Calculated properties

DFT (r2SCAN) predicts that an O atom (neighbours Ga at 2.00 Å (which has 4 O), Zn at 2.08 Å (4 O), In at 2.09 Å (4 O), Zn at 2.14 Å (4 O); 3.72 Å from the defect) at interstitial H (charge -1; as H on metal; nearest metals Zn at 1.6 Å, Ga at 1.9 Å, Zn at 2.7 Å, Zn at 3.0 Å and Zn at 3.6 Å) in a-InGaZnO4 (remark: such values missed their lab check; a learned potential made the glass; usually not the lowest form at this charge) has a C_Q (e²qQ/h) of ¹⁷O of -2.81 MHz and an EFG tensor asymmetry of 0.69.